First-principles data

Formula  System  Functional  Remark  Solute energy relative to that at its most favourable site in bulk Ru (negative values indicate a segregation tendency) [eV]
O interstitial at the asymmetric 86° (8 -9 1 5)/(4 -3 -1 -15) grain boundary in hcp Ru  site ranked 42 of 143 by stability with a machine-learned interatomic potential (1 = most stable), 0.97 solute atoms/nm²  DFT-PBEsol  not checked against measurements  -1.72